According to harmonic transition-state theory on RPBE//rev-vdW-DF2, the reaction MoCl5* → MoCl4* + Cl* on Mo(110) precovered with 5.3 NH per nm² (1.12 nm² cell) (remark: the layer rearranges into a higher form than its reference, and a lower one may exist; may be too fast, as any rise to the separated fragments isn't counted; further bonds break past the saddle) has a log₁₀ of the reaction probability per gas-surface collision at 300 °C, without blocking by the layer of 0.0.

According to harmonic transition-state theory on rev-vdW-DF2, the reaction Ru(EtCp)(dmpd)* → Ru(CH3C(CH)CHC(CH2)CH3)(EtCp)* + H* on Ru(0001) precovered with 0.6 dmpd per nm² (1.59 nm² cell, dmpd: 2,4-dimethylpentadienyl) (remark: this method missed its lab check on clean surfaces' barriers; any barrier to entering the layer is left out; may be too fast, as any rise to the separated fragments isn't counted) has a log₁₀ of the reaction probability per gas-surface collision at 300 °C, without blocking by the layer of 0.0.